K3NiO2 (space group P41212), Ag substituting for Ni, 1 in 4 by DFT-PBEsol => largest spin moment on one atom 0.769 μB
CrCoB (space group Fmmm), (110) surface, 3.5 Å film by DFT-r2SCAN (remark: doubtful) => surface energy 2.66 J/m2